Calculated properties

With DFT-PBEsol, we obtain for rock-salt GaTe in Fm-3m an E_f of -0.22 eV per atom. Experiment gives GaTe (C2/m) a formation enthalpy of -78.8 kJ/mol (298 K, calorimetry). Calculations on a carbon substitutional on boron (C_B) (site 1 of 2) in orthorhombic B2Fe2NbTa in #38 (1 in every 10 substituted) with DFT-HSE06 yield a N(E) within ~0.4 eV of E_F of 0.248 states/eV per atom, a spin polarisation in the vicinity of the Fermi level of -8.96 %, a total spin magnetic moment of the cell of 23.18 Bohr magnetons and a largest local magnetic moment (spin contribution) of 2.993 Bohr magnetons. Calculations on tetragonal BaCa4Zn in #123 with SOGGA yield a N(E) within ~0.4 eV of E_F of 1.175 states/eV per atom. With DFT-r2SCAN, we obtain for trigonal O6YZn2 in #162 an a of 4.987 Å, a unit-cell parameter c of 4.964 Å, a volumetric mass density of 4.903 g/cm³, a ⟨d_NN⟩ of 1.980 Å and an average nearest-neighbor distance around Zn (CN = 6) of 1.941 Å. With DFT-r2SCAN, we obtain for the (001) surface of YNi4As2 in P42/mnm (7.5 Å film) a surface energy γ of 1.66 J m-2. With mBEEF, we obtain for the (100) surface plane of CuAl2-type NiTa2 in #140 (t_film = 9.2 Å) a theoretical E_gap of 0.00 eV. Experimentally, bulk NiTa2 (C16, I4/mcm) has a band gap of 0 eV (a metal, no gap). With HISS, we obtain for cubic F6ReSr in #225 a theoretical E_gap of 5.25 eV. With r2SCAN+rVV10, we obtain for the (11-20) surface of AgCuAl4 in P3m1 (4.2 Å film) (remark: doubtful: the cells may differ in a second way, such as a distortion that only some of them made, so their differences needn't come from the stated change) a N(E) within ~0.2 eV of E_F of 0.434 states/eV per atom.